[rSCAN] willemite-II silicon nitride, neutral native N interstitial, 28-atom cell: total magnetization of the cell = 1 μB, largest atomic spin magnetic moment = 0.207 μB